First-principles data

Crystal & Case & Functional & Nearest nonbonded approach of adsorbate N to surface C [Å] & Maximum adsorption-induced N–O bond length change [Å] & Maximum adsorption-induced N–N bond length change [Å] \\
\hline
N$_2$O on a free-standing graphene monolayer & adsorbed as the whole molecule, 0.77 per square nanometre & r2SCAN+rVV10 & 3.23 & 0.001 & 0.000 \\